formula, system, functional, remark, result
a-InGaZnO4 slab with 6.9 surface OH per nm², "reaction Ru(tmm)(CO)3 → Ru(tmm)(CO)2* + CO (Ru(tmm)(CO)3 = tricarbonyl(trimethylenemethane)ruthenium), 1.16 nm² cell, gas at 10 Pa", transition-state theory on ωB97M-V//r2SCAN+rVV10, not checked against measurements; one patch of a glass that a learned potential made; the slab has a lower form; with estimated vibrations, Arrhenius activation energy for desorption of the gaseous product at 250 °C 0.12 eV; log10 of the first-order rate constant for desorption of the gaseous product in s⁻¹ at 250 °C 12.9
hydroxylated (-111) surface of monoclinic HfO2 with 2.3 terminal and 2.3 bridging OH groups per nm², "C atom (in C13H17HfO; bonded to H, 2 C and Hf; one of 8 alike) of the adsorbed product of the step O-H* + Hf(MeCp)2Me(OMe) → O-Hf(MeCp)2(OMe)* + CH4, coverage 0.76 per nm²", PBEsol ΔSCF on r2SCAN+rVV10 geometries, not checked against measurements; the product may have lower forms, "core-level C 1s binding-energy shift (relative to C bonded to H, 2 C and Hf in gaseous Hf(MeCp)2Me(OMe), 1.42, 1.42 and 2.50 Å from its heavy neighbours) -0.11 eV"
S in place of one Mo atom in the top plane of the Mo(100) surface, -, rev-vdW-DF2, "run without spin, though it may be magnetic; metastable, as the impurity lies lower away from the site", height of S relative to the top atomic plane of the clean surface -0.30 angstrom; deviation of the sulfur atom from the regular lattice position 0.37 angstrom; nearest S–Mo separation 2.50 angstrom; net Bader charge of S -0.92 e; largest atomic displacement in the host lattice 0.48 angstrom
amorphous In-Zn oxide (In:Zn = 1:5), "Zn atom (bonded to 4 O; 3.49 Å from the defect) at interstitial H (charge +1; as a hydroxyl; nearest metals Zn at 2.5 Å, Zn at 2.5 Å, Zn at 2.5 Å, Zn at 2.6 Å and Zn at 2.7 Å)", LAK on r2SCAN geometries, such values missed their lab check; a learned potential made the glass, ⁶⁷Zn NMR quadrupolar coupling parameter C_Q -20.4 MHz